Computed values

[r2SCAN+rVV10] (100) HfF4, ligand transfer F* + SiCl4 → Cl* + SiFCl3, which hands Cl to a top Hf atom (originally bonded to 6 F; already with 2 Cl in place of as many F), 1.52 nm² supercell: interatomic Cl-Hf distance in the activated complex (bond made by the reaction) = 2.65 angstrom, interatomic Si-F distance in the activated complex (bond made by the reaction) = 1.83 angstrom, r(Si-Cl) at the TS, bond broken = 2.38 angstrom, minimum possible magnitude of the TS imaginary frequency = 42 cm⁻¹